DFT results

Compound  System  Functional  Remark  Result
gas-phase reaction BiEt3 → BiHEt2 + C2H4  -  ωB97M(2)//PBE0-D3(BJ)  not checked against measurements  one-step enthalpic barrier at 298 K 235.2 kJ mol⁻¹
two-atom system of uncharged Ag and Ta in free space  lowest-energy state found, separate α and β spatial orbitals  scalar-relativistic r2SCAN  -  spin-squared expectation value ⟨S²⟩ at 0.4 Å 6.01; spin-squared expectation value ⟨S²⟩ at 0.45 Å 6.01; spin-squared expectation value ⟨S²⟩ at 0.5 Å 6.01; spin-squared expectation value ⟨S²⟩ at 0.6 Å 12; spin-squared expectation value ⟨S²⟩ at 0.7 Å 12; spin-squared expectation value ⟨S²⟩ at 0.8 Å 6.04